Simulation summary

TaW3B4 (Amm2)
functional: r²SCAN
theoretical density: 15.27 g/cm^3
decomposition energy (negative if stable): 7 meV per atom
E_coh: 7.58 eV/atom
electronic density of states at the Fermi level N(EF): 0.32 per eV per atom

BaYPt2 (Pmmn)
functional: r²SCAN
theoretical density: 9.81 g/cm^3
E_coh: 5.44 eV/atom
electronic density of states at the Fermi level N(EF): 0.527 per eV per atom

Na2BaMgV2O8 (P-3m1)
functional: r²SCAN
theoretical density: 3.84 g/cm^3
decomposition energy (negative if stable): -22 meV per atom
E_coh: 5.49 eV/atom

BaGeCl4 (P21)
functional: vdW-DF-cx
theoretical density: 3.60 g/cm^3

KSiBO4 (P31c)
functional: r²SCAN
theoretical density: 2.89 g/cm^3
decomposition energy (negative if stable): 25 meV per atom
E_coh: 6.01 eV/atom

aluminium arsenate (P3121)
functional: r²SCAN
theoretical density: 3.34 g/cm^3
decomposition energy (negative if stable): -91 meV per atom
E_coh: 5.15 eV/atom
observed: density = 3.25 g/cm³

Li2ZrF6 (P-31m)
functional: r²SCAN+rVV10
theoretical density: 3.75 g/cm^3
decomposition energy (negative if stable): 6 meV per atom
E_coh: 5.32 eV/atom

SrRu2C2 (Fddd)
functional: r²SCAN
theoretical density: 7.42 g/cm^3
E_coh: 5.99 eV/atom
electronic density of states at the Fermi level N(EF): 0.176 per eV per atom